Calculated properties

MoWCr2N2 (space group P4mm) by PET-OMat-S (machine-learned potential) -> E_form -0.24 eV per atom
GeSi3C3Sn (space group #156) by PBEsol (remark: doubtful: it includes the strain energy of another functional's geometry) -> E_form 0.01 eV per atom